At the r²SCAN level, the Mössbauer hyperfine parameters of 119Sn in BaZnIn2Sn in Imm2 shows an isomer shift against CaSnO3 or SnO2 (Sn) of 2.25 mm/s, a quadrupole splitting (Sn) of 1.23 mm/s, a field gradient Vzz (Sn) of -14.5 ×10²¹ V/m² and a field gradient's asymmetry (Sn) of 0.41. According to r²SCAN, the Mössbauer hyperfine parameters of 119Sn in LaGa3SnS7 in P2_1/c has an isomer shift against CaSnO3 or SnO2 (Sn) of 3.77 mm/s, a quadrupole splitting (Sn) of 0.70 mm/s, a field gradient Vzz (Sn) of -8.47 ×10²¹ V/m² and a field gradient's asymmetry (Sn) of 0.06. At the r2SCAN+rVV10 level, the Mössbauer hyperfine parameters of 119Sn in Cs2SnI2Cl4 in I4/mmm shows an isomer shift against CaSnO3 or SnO2 (Sn) of 0.97 mm/s, a quadrupole splitting (Sn) of 0.27 mm/s, a field gradient Vzz (Sn) of -3.23 ×10²¹ V/m² and a field gradient's asymmetry (Sn) of 0.00. At the r2SCAN+rVV10 level, the Mössbauer hyperfine parameters of 119Sn in KCrSn2Cl8 in P-1 shows an isomer shift against CaSnO3 or SnO2 (Sn) of 4.01 mm/s, a quadrupole splitting (Sn) of 0.74 mm/s, a field gradient Vzz (Sn) of -8.89 ×10²¹ V/m² and a field gradient's asymmetry (Sn) of 0.24. According to r²SCAN, the Mössbauer hyperfine parameters of 119Sn in Y3Zn9Sn2 in Immm has an isomer shift against CaSnO3 or SnO2 (Sn) of 1.81 mm/s, a quadrupole splitting (Sn) of -0.91 mm/s, a field gradient Vzz (Sn) of 10.9 ×10²¹ V/m² and a field gradient's asymmetry (Sn) of 0.23. At the r2SCAN+rVV10 level, the Mössbauer hyperfine parameters of 119Sn in CsBiSnS3 in P2_1/m shows an isomer shift against CaSnO3 or SnO2 (Sn) of 2.75 mm/s, a quadrupole splitting (Sn) of 1.18 mm/s, a field gradient Vzz (Sn) of -14.2 ×10²¹ V/m² and a field gradient's asymmetry (Sn) of 0.03. At the r²SCAN level, the Mössbauer hyperfine parameters of 119Sn in Pd2Pt5Sn in Pbam shows an isomer shift against CaSnO3 or SnO2 (Sn) of 1.23 mm/s, a quadrupole splitting (Sn) of 0.31 mm/s, a field gradient Vzz (Sn) of -3.76 ×10²¹ V/m² and a field gradient's asymmetry (Sn) of 0.25. At the r²SCAN level, the 119Sn Mössbauer spectrum of La2Cu4Al3Sn in P-4m2 shows an isomer shift against CaSnO3 or SnO2 (Sn) of 1.66 mm/s, a quadrupole splitting (Sn) of 1.00 mm/s, a field gradient Vzz (Sn) of -12.1 ×10²¹ V/m² and a field gradient's asymmetry (Sn) of 0.00. According to r²SCAN, the Mössbauer hyperfine parameters of 119Sn in Li4RhSnO6 in C2 has an isomer shift against CaSnO3 or SnO2 (Sn) of 0.34 mm/s, a quadrupole splitting (Sn) of -0.34 mm/s, a field gradient Vzz (Sn) of 4.12 ×10²¹ V/m² and a field gradient's asymmetry (Sn) of 0.08. According to r2SCAN+rVV10, the 119Sn Mössbauer spectrum of Tl2Sn2S5 in C2/c has an isomer shift against CaSnO3 or SnO2 (Sn) of 1.25 mm/s, a quadrupole splitting (Sn) of 0.42 mm/s, a field gradient Vzz (Sn) of -4.92 ×10²¹ V/m² and a field gradient's asymmetry (Sn) of 0.37. According to r2SCAN+rVV10, the Mössbauer hyperfine parameters of 119Sn in Rb2SnBr2Cl2 in I4/mmm has an isomer shift against CaSnO3 or SnO2 (Sn) of 4.21 mm/s, a quadrupole splitting (Sn) of 0.12 mm/s, a field gradient Vzz (Sn) of -1.45 ×10²¹ V/m² and a field gradient's asymmetry (Sn) of 0.00. At the r²SCAN level, the Mössbauer hyperfine parameters of 119Sn in BaSnRuO6 in P-31c shows an isomer shift against CaSnO3 or SnO2 (Sn) of 0.32 mm/s, a quadrupole splitting (Sn) of -0.87 mm/s, a field gradient Vzz (Sn) of 10.4 ×10²¹ V/m² and a field gradient's asymmetry (Sn) of 0.22.